Computed values

compound & system & method & remark & defect formation energy at mid-gap [eV] & lowest-formation-energy charge state at midgap [e] & E$_{form}$ at the VBM (q = +1) [eV] & E$_{form}$ at the VBM (q = -1) [eV] & E$_{form}$ at the VBM (q = -3) [eV] \\
\hline
cubic Y$_2$O$_3$ & point defect $\mathrm{Sn_{Y}}$, on the 8a site with 6 O neighbours at a mean 2.28 Å, with the pure elements as reservoirs & hybrid DFT (HSE06) & a hybrid suits this metal reservoir poorly; not checked against measurements & 5.45 & 1 & 2.63 & 10.62 & 21.36 \\